Computed values

Calculations on Ir1 Se1 Si1 (P21/c) with PBEsol yield a ΔE_f of -0.6 eV/atom. Calculations on In2 N1 (R-3m) with r²SCAN+SOC yield a calculated bandgap energy of 0.0 eV. Calculations on Ca4 Ni3 Ru1 Zn2 (Cm) with PET-OMat-S (machine-learned potential) yield a ΔE_f of -0.2 eV/atom. Calculations on SrCdAsI (R-3m) (-2% biaxial strain in the (0001) plane) with r²SCAN+D3(BJ) yield an out-of-plane strain ε_⊥ for the (0001) orientation of 1.409 %. Calculations on Bi1 La1 O4 (C2/c) with r²SCAN+D4 yield a cell volume per atom of 15 Å³/atom. Calculations on C3 Nb4 Ti2 (P-3m1) with r²SCAN+SOC yield an average DOS within approximately ±0.2 eV of the Fermi level of 0.816 states/eV per atom. Calculations on O5 Pb2 W1 (C2/c) with r²SCAN yield a G_Hill of 30.70 GPa, an E_Hill of 81.70 GPa, a highest Γ-point phonon frequency of the simulation cell of 873.3 cm^-1, an isotropic Poisson ratio (VRH) of 0.331, a longitudinal acoustic velocity (polycrystalline average) of 3.595 km/s and a transverse wave speed c_T in a polycrystalline solid of 1.808 km/s. Calculations on Li3UO4 (I4/mmm) (+2% uniaxial strain along [100]) with PBEsol+SOC yield a magnetic moment per atom of 0.1 μB/atom. With PBEsol+SOC, we obtain for Co1 Pt1 Zn1 Zr1 (I-4m2) a calculated bandgap energy of 0.0 eV. Calculations on BaAg2SiS4 (I-42m) with r²SCAN yield an average electron effective mass of 0.26 m₀. With PET-OMAD-S (machine-learned potential), we obtain for Sc1 Si1 (Pnma) a G_Hill of 75.77 GPa, an E_Hill of 182.3 GPa, an isotropic Poisson ratio (VRH) of 0.203, a longitudinal acoustic velocity (polycrystalline average) of 7.681 km/s, a transverse wave speed c_T in a polycrystalline solid of 4.688 km/s and an elastic Debye temperature θ_D of 592.7 K. Calculations on Hg1 W8 (I4/mmm) (uniaxial [001] strain of +2.4%) with r²SCAN yield a cell volume per atom of 17 Å³/atom. With HSE12s, we obtain for Cr1 Pt1 S2 (R-3m) (remark: doubtful: it relaxed to a cell whose proportions differ from the given one's by over 8%) a cell volume per atom of 18 Å³/atom. Calculations on L12 NbRh3 with PBEsol yield a lowest q = 0 optical phonon frequency ν_opt (minus sign if imaginary) of 155.0 cm^-1. Calculations on Ba1 Ca1 Ge2 Zn2 (P-3m1) with PET-OMat-S (machine-learned potential) yield a G_Hill of 29.11 GPa, an E_Hill of 70.71 GPa, a stiffness matrix element C11 of 104.4 GPa, a stiffness matrix element C12 of 18.67 GPa, a stiffness matrix element C13 of 28.98 GPa and a stiffness matrix element C33 of 41.04 GPa. Calculations on Al1 Co2 Ni1 (P4/mmm) (pressure: 12 GPa) with BEEF-vdW yield a magnetic moment per atom of 0.7 μB/atom. Calculations on Al3 Ni1 (Pmmm) with HSE06 yield an average DOS within approximately ±0.2 eV of the Fermi level of 0.313 states/eV per atom. With PBEsol, we obtain for Br4 Co1 Li1 (I-4) a ΔE_f of -0.8 eV/atom. Calculations on Cu2InAlSe2S2 (P1) with PET-MAD-S 1.6 (machine-learned potential) yield a transverse wave speed c_T in a polycrystalline solid of 2.333 km/s and an elastic Debye temperature θ_D of 280.9 K. With EAM (force field), we obtain for Ta1 W4 (R-3m) ((11-20) in-plane biaxial strain of +2%) a lowest q = 0 optical phonon frequency ν_opt (minus sign if imaginary) of 131.4 cm^-1. Calculations on Ge1 Lu2 Mg1 O6 (R3) (fixed MgIn2GeO6 cell) with PBEsol yield a lowest q = 0 optical phonon frequency ν_opt (minus sign if imaginary) of 126.4 cm^-1, a mean electronic dielectric constant ε_∞ of 4.152, a direction-averaged n(0) of 2.038 and an extraordinary minus ordinary refractive index of -0.032. Calculations on tetragonal LiYO2 (I41/amd) with r²SCAN+D3(BJ)-ATM yield a ΔE_f of -3.2 eV/atom. Calculations on Cu1 Hf4 Pd1 (P4/mmm) with r²SCAN yield a room-temperature resistivity of 32 μΩ·cm. Calculations on As1 Ga1 In4 P4 (Imm2) with PET-OMat-S (machine-learned potential) yield a G_Hill of 32.34 GPa, an E_Hill of 81.99 GPa, an isotropic Poisson ratio (VRH) of 0.268, a hardness (Vickers, empirical estimate) of 4.884 GPa, a longitudinal acoustic velocity (polycrystalline average) of 4.669 km/s and a transverse wave speed c_T in a polycrystalline solid of 2.631 km/s. Calculations on Al1 In1 N2 (P-4m2) with PBEsol (remark: doubtful) yield a mean electronic dielectric constant ε_∞ of 6.400 and a direction-averaged n(0) of 2.530. With PBEsol, we obtain for S4 Sr2 Th1 (Cmmm) (remark: doubtful) a directional harmonic mean hole mass ⟨1/m_h*⟩⁻¹ of 1.464 m₀. With MACE-MPA-0 (machine-learned potential), we obtain for Al1 Ga2 Sb4 Sc1 (C2/m) a bulk modulus B_0 of 45 GPa. Calculations on S1 Se2 Y2 (R-3m) with rVV10 yield an average electron effective mass of 0.60 m₀. With TM, we obtain for Mg2GaSi (Amm2) (-2.25% uniaxial strain along [100]) an average DOS within approximately ±0.2 eV of the Fermi level of 0.216 states/eV per atom, a mean Fermi speed of 8.401 10⁵ m/s, an E_strain of 3.395 meV/atom and a uniaxial stress σ (positive in tension) of -2.846 GPa. Calculations on Ag1 K1 O1 S3 Zn3 (Cm) with SOGGA (remark: doubtful: it includes the strain energy of another functional's geometry) yield a ΔE_f of -0.7 eV/atom. With SevenNet-0+D3(BJ) (machine-learned potential), we obtain for Hf1 La1 O6 Sb1 (P312) a lowest q = 0 optical phonon frequency ν_opt (minus sign if imaginary) of 98.31 cm^-1. Calculations on Tl4O4Cl2IBr (Fmm2) with SOGGA11 (remark: doubtful: it includes the strain energy of another functional's geometry) yield an enthalpy of mixing ΔH_mix from the Pmm2 end members Tl2O2ClBr and Tl2O2ClI of -6.379 meV/atom.